YAlTeO₆ (P312), temperature: 300
functional: Boltzmann equation in the hybrid HSE06
orientation-averaged phonon thermal conductivity at 300 K calculated with the HSE06 hybrid functional: 12.7 W/m·K
lattice thermal conductivity along the least conductive direction at 300 K (BTE, HSE06): 10.51 W/m·K
κ_L,max/κ_L,min at 300 K (HSE06, BTE): 1.31
average fractional linewidth Γ/ω at T = 300 K from the HSE06 phonon BTE: 0.91 %
relative weight of the Wigner coherence term in κ_lat at 300 K (BTE with the HSE06 hybrid functional): 1.43 %

Zr-Ti-Re compound Zr₄Ti₄Re (R3), (101̄1)-oriented surface
functional: r2SCAN meta-GGA
E_surf: 1.72 J/m²

Li6Zn2In4Ga8Se12S5 (P3m1)
functional: r²SCAN+rVV10
mean atomic volume: 22.9 A^3/atom

LaIrO₃ (lanthanum iridium oxide) (Pnma), (0 0 1)-oriented surface
functional: r2SCAN meta-GGA
E_surf: 1.57 J/m²

KMgBO3 (P213), temperature: 300
functional: r²SCAN+rVV10
c-axis lattice thermal conductivity at 300 K from the Boltzmann transport equation with r2SCAN: 2.65 W/m·K

γ-Ti3O5 (C2/c)
functional: PBEsol+U
high-frequency dielectric constant: 5.88
min. optical phonon freq.: 81 1/cm
highest zone-centre phonon wavenumber with the longitudinal-optical (LO) correction: 827 1/cm
maximum principal value of the titanium Born effective charge tensor: 6.56 e
highest principal index of refraction: 2.48

Bi₄Se₅S (P2₁/m)
functional: r²SCAN+rVV10
mean atomic volume: 28.0 A^3/atom

Mg₄As₂Te (Fd3̄m), (1 0 0)-oriented surface
functional: r2SCAN meta-GGA
remark: may be polar
E_surf: 0.77 J/m²

PdIBr (I4̄)
functional: an optimally tuned hybrid (PBE-based)
tuned percentage of short-range HF exchange: 35.3 %
mean-square spread of the Wannier orbital chosen for optimal tuning: 2.38 Å²

LiGaWMo₂O₈ (Cm)
functional: Meep, on r²SCAN with the gap of HSE06
zone efficiency of a planar lens at 633 nm: 61 %

Pt₂VO₆ (platinum vanadium oxide) (C2/m), temperature: 300, grain: 50
functional: Boltzmann equation in r²SCAN+U
mean fractional linewidth ⟨Γ/ω⟩ at T = 300 K from the r2SCAN+U phonon Boltzmann equation: 0.58 %

CuZnAuSiTe₄ (I4̄)
functional: r2SCAN meta-GGA
enthalpy of formation: -0.18 eV/atom